Calculated properties

DFT-r2SCAN predicts that O vacancy with added N near the amorphous SiO₂/amorphous InGaZnO₄ interface (model 2) (at a depth of 1.3 Å in amorphous InGaZnO₄ from interface 2) (remark: one site in one model; a lower structure may be missing; includes a wider rearrangement of the stack; an unsure charge correction; not checked against measurements) has a binding energy (positive if bound) relative to a free N atom (Fermi level at the VBM of amorphous InGaZnO4) of 4.81 eV and a binding energy (positive if bound) relative to a free N atom (Fermi level at mid-gap of amorphous InGaZnO4) of 2.54 eV. r²SCAN+rVV10 gives an S vacancy with added N near the interface of amorphous HfO2 on monolayer MoS2 (1.5 Å into the monolayer MoS2 from interface 1) (remark: one site in one model; a nearby site is lower; a lower state of another sort isn't counted; a broken-symmetry spin state; not checked against measurements) a binding energy (positive if bound) relative to a free N atom (charge -1 before and after) of 6.53 eV and a binding energy (positive if bound) relative to a free N atom (Fermi level at the CBM of monolayer MoS2) of 6.53 eV. HISS gives V_O+N near the interface of the La-doped HfO₂/SiO₂ stack on Si(001) (interface 2, first SiO₂/HfO₂ contact, 0.2 Å inside a-HfO₂) (remark: one site in one model; includes a wider rearrangement of the stack; a lower structure may be missing; not checked against measurements) a binding energy (positive if bound) relative to a free N atom (Fermi level at the VBM of Si) of 1.47 eV, a binding energy (positive if bound) relative to a free N atom (Fermi level at mid-gap of Si) of 3.56 eV and a binding energy (positive if bound) relative to a free N atom (Fermi level at the CBM of Si) of 5.68 eV. DFT-r2SCAN gives O vacancy with added N near the amorphous HfO₂/amorphous In₃GaZn₂O₈ interface (at a depth of 2.9 Å in amorphous In₃GaZn₂O₈ from interface 1) (remark: one site in one model; includes a wider rearrangement of the stack; a lower structure may be missing; the passivant doesn't stay bonded at the defect; its depth differs with its charge; not checked against measurements) a binding energy (positive if bound) relative to a free N atom (Fermi level at the VBM of amorphous In3GaZn2O8) of 2.54 eV. HISS gives an O vacancy with added N near the interface of amorphous HfO2 on amorphous SiO2 (2.0 Å into the amorphous HfO2 from interface 1) (remark: one site in one model; not checked against measurements) a binding energy (positive if bound) relative to a free N atom (charge 0 before and after) of 6.10 eV, a binding energy (positive if bound) relative to a free N atom (charge -1 before and after) of 9.69 eV and a binding energy (positive if bound) relative to a free N atom (Fermi level at the CBM of amorphous HfO2) of 8.87 eV. HISS predicts that a V_O–N complex near the Al₂O₃/GaN(0001) interface (0.8 Å into amorphous Al₂O₃ from interface 1 (Ga face, (0001), of GaN)) (remark: one site in one model; a lower structure may be missing; not checked against measurements) has a binding energy (positive if bound) relative to a free N atom (Fermi level at the VBM of GaN) of 1.37 eV and a binding energy (positive if bound) relative to a free N atom (Fermi level at mid-gap of GaN) of 4.50 eV. HISS predicts that an As vacancy with added N near the interface of Al₂O₃ on GaAs(001) terminated by Ga (1.7 Å inside GaAs from interface 1, the cation-terminated top GaAs (001) surface capped by Al₂O₃) (remark: one site in one model; the defect moves or rebonds away from this site; includes a wider rearrangement of the stack; not checked against measurements) has a binding energy (positive if bound) relative to a free N atom (charge 0 before and after) of 5.72 eV. HISS gives an O vacancy with added N near the interface of Al₂O₃ on In₀.₅Ga₀.₅As(001) terminated by As (1.0 Å into amorphous Al₂O₃ from interface 1, the upper As-terminated In₀.₅Ga₀.₅As(001) face against Al₂O₃) (remark: one site in one model; includes a wider rearrangement of the stack; not checked against measurements) a binding energy (positive if bound) relative to a free N atom (charge 0 before and after) of 5.01 eV, a binding energy (positive if bound) relative to a free N atom (Fermi level at the VBM of In0.5Ga0.5As) of 5.63 eV, a binding energy (positive if bound) relative to a free N atom (Fermi level at mid-gap of In0.5Ga0.5As) of 6.05 eV and a binding energy (positive if bound) relative to a free N atom (Fermi level at the CBM of In0.5Ga0.5As) of 6.46 eV. DFT-HSE06 gives O vacancy with added N near the amorphous HfO₂/amorphous InGaZn₄O₇ interface (at a depth of 6.7 Å in amorphous InGaZn₄O₇ from interface 1) (remark: one site in one model; a lower structure may be missing; the defect moves or rebonds away from this site; includes a wider rearrangement of the stack; not checked against measurements) a binding energy (positive if bound) relative to a free N atom (charge +2 before and after) of 1.44 eV. HISS predicts that a near-interface V_O–N complex for SiO₂ on polar-face 4H-SiC (0.7 Å into the a-SiO₂ from interface 2, (0001̄) C face of 4H-SiC in contact with SiO₂) (remark: one site in one model; not checked against measurements) has a binding energy (positive if bound) relative to a free N atom (charge +1 before and after) of 5.50 eV, a binding energy (positive if bound) relative to a free N atom (charge 0 before and after) of 4.36 eV, a binding energy (positive if bound) relative to a free N atom (charge -1 before and after) of 6.36 eV, a binding energy (positive if bound) relative to a free N atom (Fermi level at the VBM of 4H-SiC) of 5.23 eV, a binding energy (positive if bound) relative to a free N atom (Fermi level at mid-gap of 4H-SiC) of 4.36 eV and a binding energy (positive if bound) relative to a free N atom (Fermi level at the CBM of 4H-SiC) of 5.61 eV.